gaseous TiOBr2, name: dibromooxotitanium / binary-encounter-Bethe (BEB) theory on G0W0 levels//ωB97X-D3(BJ) (remark: not checked against measurements) / total ionization cross section at an incident electron energy of 100 eV 12.6 Å² / total ionization cross section at an incident electron energy of 200 eV 9.86 Å² / total ionization cross section at an incident electron energy of 500 eV 5.76 Å² / total ionization cross section at an incident electron energy of 1000 eV 3.49 Å²
amorphous GeSe, reaction Ge-Se + H2O → Ge-OH + H-Se of one molecule with one Ge-Se bond, at one 2.4 Å bond picked for a low product, with the attacked Ge bonded to 4 Se, and the leaving Se to 2 Ge at an angle of 94° to the bond, in the product / r2SCAN+rVV10 (remark: a learned potential made the glass) / QTAIM charge of the attacked Ge center 1.36 e / leaving Se Bader charge -0.24 e / AIM charge on the oxygen atom from the reactant molecule -1.24 e / Bader charge on the transferred H atom 0.01 e
α-gallium nitride, indium–nitrogen complex (In_Ga–N_i), total spin moment of 1 μB in the 0 charge state and 0 μB in the -1 charge state / DD-r2SCAN + one-dimensional multiphonon theory with HSE06 coupling (remark: the pair isn't bound at some charges; such values missed their lab check badly, and real capture can be far faster) / direct NMP electron capture cross section, 300 K, charge state 0 2.7e-15 cm²
germanium (Ge) (Fd-3m), ordered alloy formed by replacing 1 out of every 16 Ge atoms with Zn, neutral Ge15Zn supercell, space group F-43m, uniaxial tension along [111], all other stress components relaxed / r2SCAN / d(Ge–Ge) (most elongated Ge–Ge bond, tensile strain ε = 12.5%) 2.704 angstrom / d(Ge–Ge) (most elongated Ge–Ge bond, tensile strain ε = 15%) 2.774 angstrom / d(Ge–Ge) (most elongated Ge–Ge bond, tensile strain ε = 17.5%) 2.852 angstrom / d(Ge–Ge) (most elongated Ge–Ge bond, tensile strain ε = 20%) 2.942 angstrom / d(Ge–Ge) (most elongated Ge–Ge bond, tensile strain ε = 22.5%) 3.034 angstrom